| formula | symmetry | method | ΔEf [eV atom⁻¹] |
|---|---|---|---|
| AgTeSe | R3m, no. 160 | r²SCAN+rVV10 | -0.03 |